Calculated properties

PW6B95-D3(BJ)//ωB97X-D3(BJ) predicts that the post-reactive complex for MoO₂Cl₂ + Ga(CH₃)₃ → MoO₂(CH₃)Cl + Ga(CH₃)₂Cl (ligand exchange, gas phase) (singlet spin state) (remark: not checked against measurements) has an enthalpy at 298 K with respect to the infinitely separated reactants of -99.1 kJ mol⁻¹.